- Q³ α-cristobalite SiO2(101) surface (4.9 SiOH nm⁻²), band of the O-H stretch of weakly hydrogen-bonded OH bonded to Si (the lower in wavenumber of 2 such; one mode per cell) at the reacting site before the step Hf-O-H* + AlMe3 → Hf-O-AlMe2* + CH4 (earlier: HfCl4 binds at O-H and loses Cl as HCl, then H2O replaces the grafted group's Cl with OH, releasing HCl (three times)), cell covering 1.6 square nanometres: r²SCAN+rVV10 (remark: such values missed their lab check in r2SCAN+rVV10; rough for a hydrogen-bonded group) Morse-estimated fundamental ν01 3484 cm^-1